{"formula": "clean Au(111)", "case": "ordered monolayer of the sulfonic acid C6H6O3S (R-SO3H → RSO3* + ½ H2, R = phenyl), coverage 4.58 molecules nm⁻², 2 per surface cell", "xc": "BEEF-vdW on rev-vdW-DF2 geometries", "remark": "not checked against measurements; without the herringbone reconstruction", "energy change per molecule on reaction of the gas with the uncoated surface (negative if energy is released) [eV]": -0.08, "work function of the unfunctionalized surface [eV]": 5.38}